DFT results

Crystal & Space group & Theory & Static ε$_{r}$ & measured \\
\hline
Al5O6(BO3) & Cmc21 & B3LYP & 6.8 & - \\
double perovskite Sr2AlTaO6 & Fm-3m & r²SCAN & 23.3 & static permittivity = 12 \\